Calculated properties

| Compound | Symmetry | Case | Method | Maximum site-projected spin moment [μ_B] |
|---|---|---|---|---|
| holmium silver telluride (HoAgTe2) | P-421m | (100) surface plane, 3.5 Å thick | r²SCAN | 3.682 |